crystal	symmetry	case	experimental value	method	remark	electron affinity (EA) [eV]
SrBeSbH	P3m1, No. 156	(11-20) slab, d_slab = 4.2 Å	-	HSE06	-	2.62
Ba2CdTeO6	Fm-3m, No. 225	(1 1 0) slab, d_slab = 11.8 Å	-	PBEsol	-	4.92
In3GaNAs3	Cm, No. 8	(0 1 0) slab, d_slab = 8.1 Å	-	HSE06	-	4.17
Ba4AsBr5	Immm, No. 71	(1 0 0) slab, d_slab = 4.9 Å	-	r²SCAN	-	1.72
Pb3Sn2SeTe4	I4/mmm	(110) surface, 9.5 Å film	-	LDA	-	4.19
scheelite-type ScVO4	I4_1/a, No. 88	(0 0 1) slab, d_slab = 13.2 Å	-	PBEsol	-	5.34
Ga2AlN2As	Imm2, No. 44	(1 0 0) slab, d_slab = 3.4 Å	-	PBEsol	-	3.78
Cs2SnBrI3	Immm, No. 71	(1 0 0) slab, d_slab = 14.4 Å	-	AM05	-	3.02
MgHg3SeTe3	R3m, No. 160	(11-20) slab, d_slab = 6.8 Å	-	HSE06	-	3.92
Pb2CdSSe2	Imm2	(010) surface, 8.9 Å film	-	r²SCAN	-	3.42
ZnSe	Pmmn	(010) surface, 12.3 Å film	ZnSe (cubic, F-43m): electron affinity 4.09 eV	r2SCAN+D3(BJ)	-	3.68
Mn2HfWO8	Cmmm	(010) surface, 10.5 Å film	-	PBEsol	not the ground state	5.63
Ga4BAs3Sb2	R3m	(11-20) surface, 4.0 Å film	-	HSE06	-	3.56
Sc2Se2Te	Immm, No. 71	(1 0 0) slab, d_slab = 7.8 Å	-	HSEsol	-	3.78
SnZnSSe	-	Br substituting for Se in a sheet, 11.1% Br	-	HISS	doubtful	4.12
Cs2HgSnTe4	I-42m, No. 121	(1 0 0) slab, d_slab = 13.5 Å	-	PBEsol	-	4.12
La2Pt2SbP	P3m1	(11-20) surface, 8.8 Å film	-	r²SCAN	-	3.62
Li2BrI	I-42d	(110) surface, 8.6 Å film	-	r2SCAN+D4	-	1.74
HfPtSe2Te2	Cm, No. 8	free-standing 2D crystal, 3 monolayers	-	r2SCAN+D3(BJ)	doubtful	4.97
ordered MoSe1.5Te0.5	Pm, No. 6	free-standing 2D crystal, 1L	-	HSEsol	doubtful: this k-mesh is coarse for a metal	5.26
Zr2TiSn2Se10	C2/m, No. 12	free-standing 2D crystal, 1L	-	HSE06+D3	-	5.23
TlInF3	C2/m	(110) surface, 8.4 Å film	-	r²SCAN	-	3.06
Pb3Sn2Se5	-	(010) thin film, approximately 9 Å thick, {100} in cubic notation, with zinc replacing the outermost tin	-	PBEsol	-	4.33
ordered CaS0.8Se0.2	C2/m, No. 12	(1 1 0) slab, d_slab = 7.6 Å	-	MS1	-	2.10
In4AlAs3Sb2	R3m, No. 160	(11-20) slab, d_slab = 4.4 Å	-	r²SCAN	-	3.59
Si5C3	P3m1, No. 156	(11-20) slab, d_slab = 6.3 Å	-	r²SCAN	-	4.73
GaAlSe2	-	sheet	-	HSE06	doubtful	3.19
BiAs3S6	P2_1/m, No. 11	free-standing 2D crystal, 1L	-	r2SCAN+rVV10+SOC	-	4.53
MgCdTe2	Pmc21	(110) surface, 4.0 Å film	-	r²SCAN	-	3.04
CuIrS2	C2/m, No. 12	(1 0 0) slab, d_slab = 5.8 Å	-	HSE06	doubtful: the cells may differ in a second way, such as a distortion that only some of them made, so their differences needn't come from the stated change	3.08
MgBeSe2	Cm	(010) surface, 5.8 Å film	-	r²SCAN	-	3.25
HfSSe	C2/c, No. 15	free-standing 2D crystal, 2 monolayers	-	rMS-RPBEl	-	4.89